First-principles data

C6H6Cl6FeO9Ru2 in P-1 (at 0.5 GPa) was studied in optB88-vdW, where its calculated band-gap energy equals 0.5 eV.
MgZnPb4Sn2Se4S4 in Pm (at 2 GPa) was studied in GGA-PBEsol (remark: doubtful: the gap is so narrow that the bands may be crossed or inverted), where its calculated band-gap energy equals 0.0 eV.
Within GGA-PBEsol, Ta4MoSi3C8 in P3m1 is found to have a calculated band-gap energy of 0.0 eV.
Within SCAN, InAl3P3As in P3m1 is found to have a calculated band-gap energy of 1.7 eV.
Sn3SiO8 in I-42m (on the lattice of Zr3SiO8) was studied in DD-RSH-CAM, where its calculated band-gap energy equals 3.9 eV.
MgLaIrGe2 in I-4m2 (+3.6% uniaxial strain along [001], other dimensions held) was studied in GGA-PBEsol, where its calculated band-gap energy equals 0.0 eV.
Within HSE, Pb3ZrTi2O9 in P4/mmm (at 1.5 GPa) is found to have a calculated band-gap energy of 2.7 eV.
Within GGA-PBEsol, Pb5Se3Te2 in C2/m (at 1.5 GPa) is found to have a calculated band-gap energy of 0.3 eV.
Hf3B2N in P-3m1 (-2.4% uniaxial strain along [0001]) was studied in SCAN+rVV10, where its calculated band-gap energy equals 0.0 eV.
Within GGA-PBEsol, Mo3GeSi5 in I4mm (+1% biaxial strain in the (110) plane) is found to have a calculated band-gap energy of 0.0 eV.
CO2 in P42/mnm (at 6 GPa) was studied in HSE, where its calculated band-gap energy equals 8.5 eV.
Within GGA-PBEsol, orthorhombic LaTaO4 (-1.5% uniaxial strain along [100]) is found to have a calculated band-gap energy of 3.5 eV.
BaMnSb2 in P4/nmm (on the lattice of SrMnSb2) was studied in PBEsol+DMFT, where its calculated band-gap energy equals 0.0 eV.
Within r²SCAN, MnCoPd2Pt8 in I4mm is found to have a calculated band-gap energy of 0.0 eV.
Au8In2SnPbSb4 in Cmmm (+1.5% shear strain between [100] and [010]) was studied in HSE, where its calculated band-gap energy equals 0.0 eV.
C18H14N2O2Se2 in P2_1/c was studied in HSE06+D3(BJ), where its calculated band-gap energy equals 2.5 eV.